First-principles data

Within GGA-PBEsol, the clean RuAl(110) surface with an adsorbed Ag_3 cluster (lowest flat-lying form) is found to have a shortest Ag-Ag internuclear distance in the cluster of 2.84 Å, a d_min(Al_surf) of 2.59 Å, a Bader charge transfer from the cluster to the support (positive when the cluster loses electrons) of -0.55 e, a m_s of the cluster (Hirshfeld, net) of 0.0 μ_B and an adhesion energy from a single-point free-cluster reference at the supported geometry (positive if bound) of 6.10 eV.